{"compound": "ordered Ba0.5Sr0.5Te", "space_group": "R-3m", "system": "uniaxial strain ∥ [11-20]: +1.5%", "method": "DFT (r2SCAN)", "remark": "without LO-TO splitting", "highest Γ-point phonon frequency [cm⁻¹]": 132}